compound  space group  method  high-frequency dielectric constant ε<sub>∞</sub>  ε<sub>ion</sub>  n  birefringence magnitude  below-gap reflectance  electronic dipole polarizability [Å³ per formula unit]
CaTi4(PO4)6  R-3  r2SCAN meta-GGA  3.56  10.9  1.89  0.009  0.094  49.4